Calculated properties

| Formula | Space group | Theory | V/N [Å³ per atom] |
|---|---|---|---|
| MgFeGaO4 | Imma | DFT-HSE06 | 10.3 |